Simulation summary

LDA predicts that Ni2In-type Mg$_2$Sn (P6$_3$/mmc) (remark: doubtful: it includes the strain energy of another functional's geometry) has a formation energy of -0.16 eV/atom. In the lab, Mg2Sn (Fm-3m) shows a formation enthalpy of -18.3 kcal/mol (298 K).
rev-vdW-DF2 gives Ge2VSbTe5 (P3m1) a formation energy of -0.11 eV/atom.
PET-OMat-S (machine-learned potential) predicts that ordered Sn$_{0.1}$Si$_{0.9}$ (I$\bar{4}$) has a formation energy of 0.04 eV/atom.
PBEsol predicts that W6AlSiC4 (P-6m2) has a formation energy of 0.10 eV/atom.
PBE gives Sr$_7$CaTi$_8$O$_{24}$ (Pm$\bar{3}$m) a formation energy of -3.15 eV/atom.
PBEsol gives a sheet of TaNbS2Te2 a formation energy of -0.72 eV/atom.
MACE-MPA-0 (machine-learned potential) predicts that Li2TaNbO6 (P4/m) has a formation energy of -2.66 eV/atom.
r²SCAN gives TiMoIr3Co3 (Pm) (remark: doubtful: it includes the strain energy of another functional's geometry) a formation energy of -0.28 eV/atom.
PET-OMat-S (machine-learned potential) predicts that TaW$_3$CN$_3$ (P3m1) has a formation energy of -0.41 eV/atom.
LDA gives FeNi$_2$ (Cmmm) (remark: doubtful: it includes the strain energy of another functional's geometry) a formation energy of 0.00 eV/atom.
r²SCAN gives LiInO$_2$ (P4/mmm) (P4mm starting geometry) a formation energy of -1.59 eV/atom.
LDA gives Pb2InVO6 (P4/mmm) a formation energy of -1.79 eV/atom.